Computed values

orthorhombic Ti3CBi (Cmcm, orthorhombic) by r²SCAN => EFG Vzz (C) -0.13 ×10²¹ V/m², asymmetry parameter of the electric field gradient at C 0.86, EFG Vzz (Bi) 44.0 ×10²¹ V/m², asymmetry parameter of the electric field gradient at Bi 0.44, absolute value of the nuclear quadrupole coupling constant of bismuth 449 MHz, highest Bi NQR frequency 73.6 MHz
orthorhombic SrCo2In5 (Immm, orthorhombic) by r²SCAN => EFG Vzz (Sr) 4.06 ×10²¹ V/m², asymmetry parameter of the electric field gradient at Sr 0.11, absolute value of the nuclear quadrupole coupling constant of strontium 29.9 MHz, highest Sr NQR frequency 4.99 MHz, EFG Vzz (Co) -3.00 ×10²¹ V/m², asymmetry parameter of the electric field gradient at Co 0.74